Simulation summary

Within r2SCAN molecular dynamics, the recoil ejection of SiCl from the surface of Si(100)-(2×1), with one Cl on each dimer atom (kick along the outward normal to the group SiCl as a whole, which has 3 Si-Si bonds to the surface and whose Si lies 1.94 Å below the highest atom, 1.18 nm² cell at 0 K) (remark: this method missed its lab check on differences between elements' cohesive energies; the threshold for a recoil of one of its atoms alone could be quite different) is found to have a minimum recoil energy for ejection of 9.28 eV and a threshold recoil energy as a multiple of the removal energy without relaxation of 1.49. The recoil ejection of O from the surface of α-cristobalite SiO2(101) with 4.9 F per nm² (kick 25° from the outward normal at a random open azimuth to the O atom, which has 2 O-Si bonds to the surface and lies 1.42 Å below the highest atom, 1.63 nm² cell at 0 K) was studied in r2SCAN molecular dynamics (remark: not checked against measurements), where its minimum recoil energy for ejection equals 13.5 eV and its threshold recoil energy as a multiple of the removal energy without relaxation equals 1.42. Within r2SCAN molecular dynamics, the recoil ejection of NH from the surface of rearranged NH2/NH-functionalized a-Si3N4 surface (entire NH fragment knocked perpendicularly away from the surface, initially held by 2 N–Si bonds with its N atom 2.12 Å lower than the highest atom, lateral cell area 1.16 nm², 0 K) (remark: not checked against measurements; a learned potential made the glass; the threshold for a recoil of one of its atoms alone could be quite different) is found to have a minimum recoil energy for ejection of 10.3 eV and a threshold recoil energy as a multiple of the removal energy without relaxation of 1.40. The recoil ejection of Cl from the surface of (100) face of Si0.5Ge0.5, 2×1 reconstructed and covered with one hydrogen per dimer atom, after gaining 4.9 HCl units per square nanometer (outermost Cl atom with 1 Cl-Si bond to the surface, recoil along the outward surface normal, 1.22 nm² cell, 0 K) was studied in r2SCAN molecular dynamics (remark: not checked against measurements), where its threshold recoil energy (at which the Cl leaves as Cl3Si) equals 4.12 eV.